Computed values

* V₂CrMn (F4̄3m): r2SCAN meta-GGA interband ε2 at 3 eV 23, interband ε2 at 5 eV 9.7
* CaYAg₆ (C2/m): r2SCAN meta-GGA interband ε2 at 0.5 eV 96, interband ε2 at 0.75 eV 48, interband ε2 at 1 eV 32, interband ε2 at 1.25 eV 19, interband ε2 at 1.5 eV 10, interband ε2 at 2 eV 7.4
* Sr₃Zn₄Ge₄ (Immm): r2SCAN meta-GGA interband ε2 at 0.5 eV 13, interband ε2 at 0.75 eV 12, interband ε2 at 1 eV 12, interband ε2 at 1.25 eV 12, interband ε2 at 1.5 eV 11, interband ε2 at 2 eV 16
* La₂MgZr (P4/mmm): r2SCAN meta-GGA interband ε2 at 0.5 eV 84, interband ε2 at 0.75 eV 60, interband ε2 at 1 eV 49, interband ε2 at 1.25 eV 39, interband ε2 at 1.5 eV 34, interband ε2 at 2 eV 20
* Zr₂Ag₂GeSiAs₂ (P4̄m2): r2SCAN meta-GGA interband ε2 at 3 eV 17, interband ε2 at 5 eV 12
* Ti₂V₄C₃P₃ (C2/c): r2SCAN meta-GGA interband ε2 at 3 eV 15, interband ε2 at 5 eV 12
* YCo₂SiC (Cmcm): r2SCAN meta-GGA interband ε2 at 3 eV 13, interband ε2 at 5 eV 7.5
* Y3SbAs2 (P-3m1): r2SCAN+rVV10 interband ε2 at 3 eV 9.7, interband ε2 at 5 eV 9.5
* TiPdPtZn (F4̄3m): r2SCAN meta-GGA interband ε2 at 3 eV 14, interband ε2 at 5 eV 9.1
* Y₂Ru (I4/mmm): r2SCAN+rVV10 interband ε2 at 3 eV 13, interband ε2 at 5 eV 8.2
* YZr₂Cu (P4mm): r2SCAN meta-GGA interband ε2 at 3 eV 11, interband ε2 at 5 eV 7.4
* Ba₂In₂Sn₇ (C2/m): r2SCAN meta-GGA interband ε2 at 0.5 eV 68, interband ε2 at 0.75 eV 47, interband ε2 at 1 eV 41, interband ε2 at 1.25 eV 36, interband ε2 at 1.5 eV 30, interband ε2 at 2 eV 23